First-principles data

We ran PBE0-D3(BJ)//ωB97X-D3(BJ) on the gas-phase dissociative electron attachment e⁻ + MoOCl(OEt) → MoCl(OEt)⁻ + O (remark: not checked against measurements) and found that its thermochemical threshold E_th(0 K) is 5.06 eV.